{"compound": "reactant complex (RC) of Al(CH₃)₃(g) + Si(OOH)(OSiH₃)₃(g) → Al(OOSi(OSiH₃)₃)(CH₃)₂(g) + CH₄(g)", "system": "singlet; second reactant: a molecular model of a hydroperoxide; surface modeled: silica", "method": "PBE0-D3(BJ)//ωB97X-D3(BJ)", "remark": "not checked against measurements", "ΔH_298 with respect to the isolated reactants [kJ/mol]": -77.4}